Computed values

Q: What does r2SCAN+rVV10 give for LaRh3Cu2 in P6/mmm?
A: The ρ is 9.75 g/cm3, the E_compound − E_competing phases is 27 meV per atom, the E_coh per atom is 5.33 eV/atom and the N(EF) is 0.71 per eV per atom.

Task: estimate the r2SCAN+rVV10 result for LiScS2 in R-3m.
Answer: ρ 2.72 g/cm3, E_compound − E_competing phases -92 meV per atom and E_coh per atom 5.03 eV/atom

Task: estimate the r²SCAN result for Ni3RhSi2 in Pmc2_1.
Answer: ρ 8.09 g/cm3, E_compound − E_competing phases -3 meV per atom, E_coh per atom 5.42 eV/atom and N(EF) 0.29 per eV per atom

Task: estimate the HSE result for alpha-Hf.
Answer: ρ 13.03 g/cm3 and E_compound − E_competing phases 0 meV per atom
When Hf (P63/mmc) is measured, the density is 13.31 g/cm³ (hcp).

Q: What does GGA-PBEsol give for CoGaGe2 in Cmcm?
A: The ρ is 7.73 g/cm3, the E_compound − E_competing phases is 82 meV per atom and the N(EF) is 0.40 per eV per atom.

Q: What does r2SCAN+rVV10 give for AuSn3 in I-42m?
A: The ρ is 9.41 g/cm3, the E_compound − E_competing phases is 95 meV per atom, the E_coh per atom is 3.54 eV/atom and the N(EF) is 0.40 per eV per atom.

Q: What does r2SCAN+rVV10 give for HgCd3S4 in P-43m?
A: The ρ is 5.49 g/cm3, the E_compound − E_competing phases is 15 meV per atom and the E_coh per atom is 2.76 eV/atom.

Task: estimate the r2SCAN+rVV10 result for α-HgS.
Answer: ρ 8.11 g/cm3, E_compound − E_competing phases -158 meV per atom and E_coh per atom 2.15 eV/atom
Experimentally, it has a density of 8.2 g/cm³ (cinnabar, calculated from cell data, X-ray cell). Experimentally, HgS (phase not stated) has a cohesive energy of 398.3 kJ/mol (298 K).

Task: estimate the r2SCAN+rVV10 result for Eu7Er8NbTe16 in R-3m.
Answer: ρ 7.87 g/cm3, E_compound − E_competing phases 100 meV per atom and N(EF) 0.43 per eV per atom

Q: What does r²SCAN give for Bi2MnScO6 in C2/c?
A: The ρ is 7.83 g/cm3, the E_compound − E_competing phases is 42 meV per atom and the E_coh per atom is 4.99 eV/atom.

Q: What does optB86b-vdW give for Ca4Se3 in Pm-3m?
A: The ρ is 3.28 g/cm3, the E_compound − E_competing phases is 82 meV per atom and the N(EF) is 0.06 per eV per atom.

Q: What does r2SCAN+U give for ErCrF6 in P312?
A: The ρ is 5.14 g/cm3 and the E_compound − E_competing phases is 54 meV per atom.

Task: estimate the r2SCAN+rVV10 result for Cs2NaAsBr6 in Fm-3m.
Answer: ρ 4.22 g/cm3, E_compound − E_competing phases 25 meV per atom and E_coh per atom 2.87 eV/atom

Q: What does r²SCAN give for HfGeTe3 in Pnma?
A: The ρ is 6.29 g/cm3, the E_compound − E_competing phases is 30 meV per atom and the E_coh per atom is 4.00 eV/atom.

Q: What does r²SCAN give for AgAuO2 in P21/c?
A: The ρ is 9.67 g/cm3, the E_compound − E_competing phases is -45 meV per atom and the E_coh per atom is 3.22 eV/atom.

Task: estimate the r²SCAN result for LiAlS2 in I-42d.
Answer: ρ 2.06 g/cm3, E_compound − E_competing phases -87 meV per atom and E_coh per atom 4.24 eV/atom